DFT results

YAG (Y$_{3}$Al$_{5}$O$_{12}$) (Ia$\bar{3}$d), Zr$_\text{Al}$ defect, site 16a at 0 0 0 by r²SCAN with HSE06 band edges (remark: further charges may be stable) → transition level ε(+/0) measured from the VBM 5.32 eV, transition level ε(+/0) measured down from the CBM 0.94 eV